Formula & Symmetry & System & Theory & Remark & Direct multiphonon capture cross-section at 300 K (electron capture at charge +1) [cm²] \\
\hline
4H-SiC & P6$_{3}$mc & W$_\text{i}$ center, total spin moment of 1 μB in the +1 charge state and 0 μB in the 0 charge state & r2SCAN + one-dimensional multiphonon theory with HSE06 coupling & other routes probably dominate; such values missed their lab check badly, and real capture can be far faster & 9.7e-18 \\